Simulation summary

| compound | system | theory | remark | result |
|---|---|---|---|---|
| GaN(0001) with F:Ga(top) = 3:4 | ligand transfer F* + SiCl4 → Cl* + SiFCl3, which hands Cl to a top Ga atom (originally bonded to 3 N and 3 F), A = 1.40 nm² per surface cell | rev-vdW-DF2//r²SCAN+rVV10 | r2SCAN+rVV10 missed its lab check on barriers; a higher saddle may lie on the way; a lower path may exist; other bonds change too; the polar slab has an unscreened field | activation energy E_a, referenced to the adsorbed state 0.12 eV; relative energy of the transition state, with the separated reactants as zero -0.55 eV; reverse barrier from the adsorbed products 0.86 eV; highest overall barrier between any state and a later state, with the desorption step counted 0.66 eV |
| short-circuited Rh/o-Hf0.5Zr0.5O2/Rh heterostructure (polar Pca2_1 phase, all layers (111)-oriented) | 6 cation planes thick, ordered alloy, fcc Rh strained to fit the film, abrupt single-domain model, polarization counted from cubic fluorite, with 1/2 O added for each outermost cation at its top interface, polarized toward the top interface | LDA on r²SCAN+rVV10 geometries | the same calculation in HSE06 missed its lab check | electron Schottky barrier height with polarization pointing away from the interface 1.86 eV; Φ_n (P pointing toward the interface) 2.43 eV; Schottky barrier for holes Φ_Bp (P away from the contact) 2.12 eV; hole injection barrier at the electrode to which the polarization points 1.56 eV |